Simulation summary

Task: estimate the r2SCAN result for a Zn atom (bonded to 4 O; 3.66 Å from the defect) at an O vacancy (charge +2; the missing O was bonded to 1 In and 2 Ga; nearest metals Ga at 2.4 Å, Zn at 2.7 Å, Ga at 2.7 Å, In at 2.8 Å and Zn at 2.8 Å) in amorphous InGaZnO4 quenched at 3 K/ps (remark: not checked against measurements; a learned potential made the glass; without the cell's charged background, about 0.2 eV higher per unit of positive charge; with the core hole its sign may differ).
Answer: initial-state chemical shift of the Zn 1s binding energy from its mean in the defect-free film 0.28 eV and initial-state Zn 1s core-level shift (CLS) from the same atom's binding energy in the pristine structure 0.23 eV

Q: What does r2SCAN give for a Zn atom (bonded to 3 O; to 4 O without the defect; 1.52 Å from the defect) at an O vacancy (charge 0; the missing O was bonded to 4 Zn; nearest metals Zn at 1.5 Å, Zn at 1.6 Å, Zn at 2.3 Å, Zn at 2.4 Å and Zn at 3.6 Å) in amorphous Ga-Zn oxide (Ga:Zn = 1:5) (remark: not checked against measurements; a learned potential made the glass; with the core hole its sign may differ)?
A: The initial-state chemical shift of the Zn 1s binding energy from its mean in the defect-free film is 0.71 eV and the initial-state Zn 1s core-level shift (CLS) from the same atom's binding energy in the pristine structure is 0.69 eV.

Q: What does r2SCAN give for a Zn atom (bonded to 4 O; to 5 O without the defect; 2.41 Å from the defect) at interstitial H (charge +1; as a hydroxyl; nearest metals Zn at 2.4 Å, Zn at 2.5 Å, Zn at 2.6 Å, Zn at 2.6 Å and Zn at 2.7 Å) in non-crystalline In-Zn oxide of metal composition In:Zn = 1:5 (remark: not checked against measurements; a learned potential made the glass; includes a lasting rearrangement of the glass; without the cell's charged background, about 0.2 eV higher per unit of positive charge; with the core hole its sign may differ)?
A: The initial-state chemical shift of the Zn 1s binding energy from its mean in the defect-free film is -0.39 eV and the initial-state Zn 1s core-level shift (CLS) from the same atom's binding energy in the pristine structure is 0.13 eV.

Task: estimate the r2SCAN result for a Zn atom (neighbours O at 1.88, 1.96, 1.97 and 2.02 Å; nearest metal Zn at 2.98 Å; 2.59 Å from the defect) at interstitial H (charge +1; as a hydroxyl; nearest metals Zn at 2.4 Å, In at 2.5 Å, Zn at 2.6 Å, In at 2.7 Å and Ga at 3.0 Å) in amorphous oxide with a metal composition of In:Ga:Zn = 4:2:3 (remark: not checked against measurements; a learned potential made the glass; without the cell's charged background, about 0.2 eV higher per unit of positive charge; with the core hole its sign may differ).
Answer: initial-state chemical shift of the Zn 1s binding energy from its mean in the defect-free film 0.34 eV and initial-state Zn 1s core-level shift (CLS) from the same atom's binding energy in the pristine structure 0.58 eV

Task: estimate the r2SCAN result for a Zn atom (bonded to 4 O; 3.96 Å from the defect) at an O vacancy holding one H (charge -1; as H on metal; the missing O was bonded to 2 In and 2 Zn; nearest metals In at 1.3 Å, In at 1.7 Å, In at 2.8 Å, Zn at 3.8 Å and Ga at 3.8 Å) in amorphous oxide with a metal composition of In:Ga:Zn = 3:1:2 (remark: not checked against measurements; a learned potential made the glass; metals trap two of the electrons, and in HSE06 such forms are almost never as stable as charge +1; without the cell's charged background, about 0.2 eV higher per unit of positive charge; with the core hole its sign may differ).
Answer: initial-state chemical shift of the Zn 1s binding energy from its mean in the defect-free film 0.15 eV and initial-state Zn 1s core-level shift (CLS) from the same atom's binding energy in the pristine structure -0.53 eV

Q: What does r2SCAN give for a Zn atom (bonded to 4 O; 3.27 Å from the defect) at an O vacancy holding one H (charge +1; as H on metal; the missing O was bonded to 1 Ga and 2 Zn; nearest metals Zn at 1.9 Å, Ga at 1.9 Å, Zn at 2.3 Å, Zn at 3.5 Å and In at 3.6 Å) in amorphous oxide with a metal composition of In:Ga:Zn = 1:1:4 (remark: not checked against measurements; a learned potential made the glass; without the cell's charged background, about 0.2 eV higher per unit of positive charge; with the core hole its sign may differ)?
A: The initial-state chemical shift of the Zn 1s binding energy from its mean in the defect-free film is -0.18 eV and the initial-state Zn 1s core-level shift (CLS) from the same atom's binding energy in the pristine structure is -0.03 eV.